Crystal; Case; Method; Remark; min. Ni-Si bond distance [angstrom]; d_max(Ni–Si) [angstrom]; Distance from surface Ni to the bonded Se atom of the adsorbate [angstrom]
NiSi(010) (clean surface, Pnma indexing, b = shortest axis); "surface Ni atom (bonded to 4 Si, and to Se of the adsorbate; 0.2 Å above the adsorbate-free surface's top heavy atom) beside intact adsorbed H2Se, at a coverage of 0.89/nm²"; r2SCAN+rVV10; "the thin slab distorts; the surface is metastable, as it has a lower form; at best metastable, as a reacted form is lower"; 2.25; 2.36; 2.42